Formula, Space group, System, Theory, Remark, Result
cubic Fe2VSi, F-43m, -, GGA-PBEsol, doubtful, density of electronic states g(E) within roughly 0.4 eV on either side of the Fermi level 0.788 states/eV per atom; spin polarization near the Fermi level -21.37 %; maximum local spin moment 2.147 μ_B
NpGa2, P6/mmm, -, HSE06 hybrid DFT, -, net magnetization 1.48 μ_B/atom
monoclinic NbMgCaN3, C2, -, r2SCAN meta-GGA, -, theoretical band-gap energy 1.56 eV
orthorhombic CuBaAs, Cmcm, -, optB86b-vdW, -, density of electronic states g(E) within roughly 0.4 eV on either side of the Fermi level 0.088 states/eV per atom
orthorhombic Cu4Ge2Se3S3, Pmm2, "superlattice, 2/2 stacking", PET-OMAD-S (machine-learned potential), -, formation energy per atom -0.30 eV atom⁻¹
rhombohedral La2SrBaN2O2, R3m, "superlattice, 1/1 stacking", MACE-MPA-0+D3(BJ) (machine-learned potential), -, average volume per atom 18.7 Å^3/atom
MgNb2C, R-3m, -, OFR2, -, density of electronic states g(E) within roughly 0.4 eV on either side of the Fermi level 0.576 states/eV per atom
orthorhombic Ni3Cu3Rh2, Pmmm, "superlattice, 1/1 stacking", GGA-PBEsol, -, average volume per atom 11.6 Å^3/atom
LuOBr, -, "sheet, bilayer, 180° twist, Br on top of O", HSE06+D3, -, theoretical band-gap energy 5.15 eV
cubic InTi3N, Pm-3m, -, r2SCAN meta-GGA, -, average volume per atom 14.7 Å^3/atom
orthorhombic Ni5Cu5Mn2, Pmm2, "superlattice, 1/1 stacking", r²SCAN+rVV10, not the ground state, density of electronic states g(E) within roughly 0.4 eV on either side of the Fermi level 0.666 states/eV per atom; spin polarization near the Fermi level -43.98 %; maximum local spin moment 3.866 μ_B
A15 GaV3, -, -, MACE-MPA-0 (machine-learned potential), -, formation energy per atom -0.19 eV atom⁻¹